{"formula": "diffusion of the interstitial F along the (211) twin boundary in θ-CuAl2", "xc": "PBEsol", "remark": "not checked against measurements", "defect segregation energy with respect to bulk CuAl2 (negative = bound) [eV]": -0.42}